First-principles data

Formula	Space group	System	Method	Result
NaZr8TaC8Sb2	P3m1	-	r2SCAN	volume 15.0 Å³/atom
Cs4BaCaH8	Cmmm	-	r2SCAN	shear modulus G 9 GPa; Young's modulus 23 GPa
Ti6TlB11	Cmmm	-	r2SCAN	volume 10.0 Å³/atom
Hf3O3N2	Cmc2_1	(110) facet	r2SCAN	valence band maximum below the vacuum level 5.53 eV
Al2Ge5O13	P-1	-	r²SCAN+rVV10	E_f -2.25 eV/atom
Hf3SiO8	I-42m	-	HSE06	volume 10.6 Å³/atom
Sr2AlHF6	Pnma	-	HSE06	theoretical bandgap 6.08 eV
Al2WN4	R-3	-	G0W0 with spin-orbit coupling	theoretical bandgap 4.31 eV